First-principles data

| Crystal | Symmetry | Case | Method | Remark | Result | lab value |
|---|---|---|---|---|---|---|
| ordered FrBr0.4I0.6 | C2/m, #12 | - | DFT-HSE06 | - | theoretical lowest direct band-gap energy E_dir 4.473 eV | - |
| ZrTi3C2Se2 | P3m1 | - | DFT-PBEsol | - | C33 330.1 GPa; C44 150.9 GPa; ν (Hill average) 0.208 | - |
| HfV3C4(11-20) surface | R-3m, #166 | d_slab = 6.0 Å | DFT-HSE06 | - | vacuum work function 3.91 eV | - |
| MgMoO4 | P4/nbm | - | DFT (LDA) | doubtful: it includes the strain energy of another functional's geometry | E_form -2.56 eV atom⁻¹ | MgMoO4 (C2/m): formation enthalpy = -329.9 kcal/mol (298 K) |